DFT results

## Ag2CuIn3Sn2 [#6], strained +2.25% in shear between [010] and [100]
DFT (PBE) results
mean nearest-neighbour (NN) spacing: 2.757 Å
shortest Ag–neighbor distance in the first coordination shell: 2.815 Å
maximum first-shell bond length around silver: 3.282 Å

## LaInBi [I41md]
DFT (PBE) results
unit-cell parameter a: 4.428 Å
cell length c: 20.40 Å
D_calc: 7.685 g cm⁻³
mean nearest-neighbour (NN) spacing: 3.142 Å

## TiAs [#194], (0001) biaxial strain, ε = -1%
PET-OMat-S (machine-learned potential) results
V/N: 17.3 Å3/atom

## Al2GeSiO7 [#8]
DFT (r2SCAN) results
V/N: 10.4 Å3/atom

## Ga2TeSe, 2D sheet, +1% uniaxial strain along the shortest lattice vector
DFT (PBE) results
remark: doubtful
electron affinity: 4.41 eV

## CdFeO2 [#123]
DFT-LDA results
B0: 161 GPa

## Al2PAs [#156], lattice fixed to that of Ga2PAs
GW (G0W0 from PBE) results
computed smallest valence-to-conduction band gap at the same k-point: 2.857 eV

## CdZnS2 [R3m], -2.4% uniaxial strain along [0001]
DFT (PBE) results
electron band mass: 0.15 m_e